Computed values

crystal	system	method	remark	result
c-BN(110)/trigonal Si3N4(10-10) heterostructure	-	r2SCAN+rVV10 with HSE06 band edges	-	ΔE_v (film relative to the substrate) -0.38 eV; ΔE_c (film relative to the substrate) -0.73 eV
Hf3Si2/Si(111) metal-semiconductor junction, with interfacial Ag	-	r2SCAN with HSE06 band edges	this method failed its lab check	n-SBH 0.48 eV; p-SBH 0.64 eV
Zn0.625Mg0.375S0.5Se0.5/GaAs, (110) orientation, at the in-plane lattice constant of GaAs	-	HSE06 with spin–orbit coupling	-	ΔE_v (first layer relative to the second layer) -1.564 eV; calculated band gap of the first layer 3.008 eV; calculated band gap of the second layer 1.304 eV
Ge substituting for Ga at the Pt(001)/GaAs(001) interface	1.56 x 10^14 cm^-2	DFT (r2SCAN)	an idealized interface; this method failed its lab check on Si and Ge	electron Schottky barrier height 0.60 eV; Φ_Bp 0.36 eV
ScPt/ZnO(10-10) metal-semiconductor junction	-	DFT (r2SCAN)	-	specific interfacial energy -2.17 J m⁻²
H as an interstitial at the interface of Ti5Si3(10-11) on Si(001)	1.69×10¹⁴ per cm²	hybrid DFT (HSE06)	the contact is strongly strained; an idealized interface; the same calculation in r2SCAN failed its lab check	energy change on moving from the main interface site to an interstitial site in the bulk of silicon 2.51 eV; ΔE (main interface site → interfacial interstitial site) 0.00 eV; relative energy of an interstitial in the bulk of Ti5Si3 (main interface site as zero) 0.05 eV
I4/mcm CuAl2(101) on Pnma MoO3(100)	-	r2SCAN+rVV10 with HSE06 band edges	this method failed a lab check: a barrier's change between two metals on one substrate	n-SBH 0.20 eV; p-SBH 3.01 eV
crystalline HfW on amorphous HfO2 with 4.5 O/nm² between them	-	DFT (r2SCAN)	a learned potential made the glass	separated-electrode WF 4.580 eV; unrelaxed W_ad 3.151 J m⁻²
InxAl1−xN (x = 0.0625)/AlxGa1−xN (x = 0.0625), (0001) orientation, at the in-plane lattice constant of GaN	-	HSE06 with spin–orbit coupling	-	ΔE_c (second layer relative to the first layer) -0.899 eV; calculated band gap of the first layer 4.718 eV; calculated band gap of the second layer 3.346 eV
orthorhombic SrGd2O4(001)/pyrochlore Gd2Ti2O7(110) heterostructure	-	r2SCAN+rVV10 with HSE06 band edges	4f levels left out	ΔE_v (film relative to the substrate) 0.53 eV; ΔE_c (film relative to the substrate) 1.13 eV
film of fcc Au(110) on β-FeSi2(110)	-	r2SCAN+rVV10	-	shortest interatomic distance across the interface 2.34 Å; interface dipole potential step ΔV 0.03 eV
4H SiC(11-20) on P63mc AlN(11-20)	-	r2SCAN+rVV10 with HSE06 band edges	-	ΔE_v (film relative to the substrate) 2.00 eV; ΔE_c (film relative to the substrate) -0.50 eV
cubic Si(100)/orthorhombic Sr2In2O5(100) heterostructure	-	r2SCAN+rVV10 with HSE06 band edges	-	ΔE_v (film relative to the substrate) 1.35 eV; ΔE_c (film relative to the substrate) 0.17 eV
I4/m Hf5Te4(110) on P6/mmm ThNi2(10-11)	-	r2SCAN+rVV10	-	ideal work of separation 1.71 J m⁻²; shortest interatomic distance across the interface 2.55 Å; contact potential difference 0.16 eV
film of orthorhombic Cr3C2(001) on triclinic HfZrO4(101) [baddeleyite (-101)]	-	r2SCAN+rVV10	this method failed a lab check: work of separation	ideal work of separation 2.04 J m⁻²
Au3W on HfO2	-	r2SCAN with HSE06 band edges	a learned potential made the glass; doubtful	p-SBH 3.165 eV